[BEEF-vdW] Mg2Pt4AlGa3 (#42) (remark: doubtful: it includes the strain energy of another functional's geometry): energy of mixing from MgPt2Ga2 and MgPt2Al2 in the Pmmn structure = 1.071 meV/atom